Al1 Bi1 H2 K2 [#44] / G0W0@r²SCAN (with r²SCAN's spin-orbit coupling added) / computed lowest direct energy gap at the G0W0 level including spin–orbit interaction: 2.04 eV / computed ΔEg (direct minus fundamental, SOC-corrected G0W0): 0.00 eV
As1 Bi1 O4 [#11] / G0W0@r²SCAN (with r²SCAN's spin-orbit coupling added) / computed lowest direct energy gap at the G0W0 level including spin–orbit interaction: 5.25 eV / computed ΔEg (direct minus fundamental, SOC-corrected G0W0): 0.12 eV
NaBaBiF6 [P3] / G0W0@r²SCAN (with r²SCAN's spin-orbit coupling added) / computed lowest direct energy gap at the G0W0 level including spin–orbit interaction: 7.69 eV / computed ΔEg (direct minus fundamental, SOC-corrected G0W0): 0.35 eV
Na1 O2 Sb1 [#15] / G0W0@r²SCAN (with r²SCAN's spin-orbit coupling added) / computed lowest direct energy gap at the G0W0 level including spin–orbit interaction: 2.98 eV / computed ΔEg (direct minus fundamental, SOC-corrected G0W0): 0.04 eV
CsSnBrCl2 [P4/mbm] / G0W0@r²SCAN (with r²SCAN's spin-orbit coupling added) / computed lowest direct energy gap at the G0W0 level including spin–orbit interaction: 1.74 eV / computed ΔEg (direct minus fundamental, SOC-corrected G0W0): 0.00 eV
Br1 H2 I1 Sr2 [#99] / G0W0@r²SCAN (with r²SCAN's spin-orbit coupling added) / computed lowest direct energy gap at the G0W0 level including spin–orbit interaction: 5.68 eV / computed ΔEg (direct minus fundamental, SOC-corrected G0W0): 0.11 eV
Cs1 I1 O3 [#31] / G0W0@r²SCAN (with r²SCAN's spin-orbit coupling added) / computed lowest direct energy gap at the G0W0 level including spin–orbit interaction: 5.09 eV / computed ΔEg (direct minus fundamental, SOC-corrected G0W0): 0.00 eV
CsCl-type TlBr / G0W0@r²SCAN (with r²SCAN's spin-orbit coupling added) / computed lowest direct energy gap at the G0W0 level including spin–orbit interaction: 3.05 eV / computed ΔEg (direct minus fundamental, SOC-corrected G0W0): 0.41 eV
Ga1 In1 S3 [#160] / G0W0@r²SCAN (with r²SCAN's spin-orbit coupling added) / computed lowest direct energy gap at the G0W0 level including spin–orbit interaction: 2.28 eV / computed ΔEg (direct minus fundamental, SOC-corrected G0W0): 0.02 eV
I4 In1 Na1 [#82] / G0W0@r²SCAN (with r²SCAN's spin-orbit coupling added) / computed lowest direct energy gap at the G0W0 level including spin–orbit interaction: 4.38 eV / computed ΔEg (direct minus fundamental, SOC-corrected G0W0): 0.00 eV
Bi1 F6 K1 Na2 [#146] / G0W0@r²SCAN (with r²SCAN's spin-orbit coupling added) / computed lowest direct energy gap at the G0W0 level including spin–orbit interaction: 7.86 eV / computed ΔEg (direct minus fundamental, SOC-corrected G0W0): 0.04 eV
PbTeO3 [P41] / G0W0@r²SCAN (with r²SCAN's spin-orbit coupling added) / computed lowest direct energy gap at the G0W0 level including spin–orbit interaction: 4.28 eV / computed ΔEg (direct minus fundamental, SOC-corrected G0W0): 0.24 eV